amorphous indium zinc oxide with an atomic In:Zn ratio of 5:1, In atom (bonded to 6 O at 2.09 to 2.45 Å), quenched structure 3, no defects; LAK on r²SCAN geometries (remark: such values missed their lab check, which had only other elements; a learned potential made the glass); ¹¹⁵In NQCC (C_Q) -311 MHz